Computed values

Within SevenNet-0 (machine-learned potential), TiNbV4 [F-43m] (on the lattice of TiNbCr4) is found to have a lowest optical phonon frequency at Γ (imaginary shown as negative) of 133.8 1/cm.
Within DFT-r2SCAN, Ru3CuAl2 [P4/mmm] is found to have an atomic volume of 13.1 Å^3/atom.
NbMo4Pt2Ru [P-4m2] was studied in DFT-HSE06, where its atomic volume equals 15.4 Å^3/atom.
Within TM, Mg5Cu3 [Cmmm] (same cell size and shape as Mg5Au3) is found to have a DOS near E_F (about ±0.2 eV) of 0.314 states/eV per atom.
Within MS-PBEl, CaFe2Si2N [I4/mmm] is found to have an E_form of -0.53 eV atom⁻¹.
Within DFT-r2SCAN, CaAl2B2O7 [R32] (P = 4 GPa) (remark: without LO-TO splitting) is found to have a top zone-centre optical mode of 1316 1/cm.
HfV2C3 [P-3m1] was studied in vdW-DF2 (remark: doubtful: it includes the strain energy of another functional's geometry), where its E_form equals -0.57 eV atom⁻¹.
Within vdW-DF2, ordered Mg0.25Zn0.75Se0.5Te0.5 [P3m1] ((0001) biaxial strain, ε = -3.6%) is found to have a theoretical energy band gap of 0.22 eV.